Computed values

wurtzite aluminum nitride (P6$_{3}$mc), complex formed by Ti at the Al position and H in an interstitial position, charge +1, spin 1/2, about Cs symmetry, nucleus: Al with 4 N at 1.87 to 1.89 Å, 3.16 Å from the atom with the most spin, mean of 2 alike by DD-PBE0 on HSE06 geometries (remark: this charge is never the stable one) => e²qQ/h of ²⁷Al -2.25 MHz, atomic spin population (Voronoi partitioning) 0.004 electrons